Simulation summary

Calculations on V2Co2CuSb3 [P3m1] (temperature: 300) with Boltzmann equation in PET-MAD, on a structure that the potential relaxed and DFT didn't yield an off-diagonal fraction κOD/κL at 300 K (phonon Boltzmann transport, MLFF) of 1.57 %, a four-phonon scattering fraction for heat-carrying phonons at 300 K (BTE, MLIP) of 7.7 %, a mean free path above which phonons carry half of the heat at 300 K (Boltzmann transport, machine-learned potential) of 47.2 nm, a BTE-calculated a-axis lattice thermal conductivity κL at T = 300 K using a machine learning potential (MLP) of 6.41 W/m·K, a lattice thermal conductivity κb at 300 K from BTE calculations with an ML potential of 6.41 W/m·K and a lattice contribution to the c-axis thermal conductivity at 300 K from Boltzmann transport theory with a machine learning potential (MLP) of 4.13 W/m·K.
With G₀W₀@r²SCAN, we obtain for Ba2 Hg1 O6 Ta1 [Fm-3m] a quasiparticle band narrowing at the Fermi energy (G₀W₀ on top of r²SCAN) of -10 %, a G0W0 occupied bandwidth (r2SCAN starting point) of 4.60 eV and a G0W0 quasiparticle weight at the Fermi level (r2SCAN starting point) of 0.59.
Calculations on ordered Sn0.375Ge0.5Si0.125 [Pmn21] with r²SCAN+rVV10 yield an E_f of 0.05 eV atom⁻¹.
With HSE, we obtain for Cs3CdGaTe4 [P212121] a calculated bandgap energy of 2.69 eV.
With HSE, we obtain for Cs1 Te2 Y1 [R-3m] a calculated minimum direct band gap of 2.82 eV, a mass density of 4.99 g/cm³ and an energy relative to competing phases of -66 meV/atom.
Calculations on β-BeO with an optimally tuned hybrid (PBE-based) yield an excess of the minimum direct energy gap over Eg as predicted by the optimally tuned hybrid of 0.04 eV, a tuned short-range Hartree–Fock exchange fraction of 36.9 % and a Wannier function spread (tuning orbital) of 0.82 Å².
With HSE, we obtain for Be1 Hg1 Se2 [I-42d] a calculated minimum direct band gap of 1.86 eV and a calculated Eg^SOC of 1.76 eV.
Calculations on a (0001) slab of O1 Si8 Y1 [R-3m] with r²SCAN yield a surface energy per unit area of 1.07 J/m².
With rev-vdW-DF2, we obtain for In1 Sb1 Te1 [Pnma] a V/N of 33.7 A^3/atom.
With G₀W₀@r²SCAN, we obtain for Ag1 Au1 Hg1 [Ama2] a G0W0 quasiparticle lifetime of electrons 2 eV above the Fermi level of 18.1 fs, a G0W0 electron inelastic mean free path at 2 eV of 22.3 nm, a G0W0 electron inelastic mean free path at 5 eV of 4.2 nm, a G0W0 quasiparticle lifetime of holes 2 eV below the Fermi level of 13.9 fs and a hole IMFP at 2 eV (G0W0) of 12.4 nm.
Calculations on Na3 O4 Ta1 [P2/c] (gap: G0W0) with derived from the Bethe-Salpeter equation (on r²SCAN's bands, from G0W0's gap), with any spin-orbit correction yield an E_opt (lowest bright exciton, with any SOC correction) of 5.66 eV.
With r²SCAN, we obtain for H4 Lu2 O2 Sr1 [I4/mmm] a mass density of 6.58 g/cm³, an energy relative to competing phases of 78 meV/atom and a cohesion energy of 4.62 eV atom⁻¹.
With r²SCAN, we obtain for WRuOs6 [P-6m2] a calculated bandgap energy of 0.00 eV.
With GGA-PBEsol, we obtain for O4 Sc3 [Fd-3m] an E_f of -3.39 eV atom⁻¹.
Calculations on Ge1 In1 P1 Si1 [Pmn21] with r²SCAN+rVV10 (remark: without LO-TO splitting) yield a highest optical phonon frequency at Γ of 466 cm^-1.
Calculations on Ge1 Ru1 S4 Sn2 [P1] with HSE yield a calculated bandgap energy of 1.75 eV.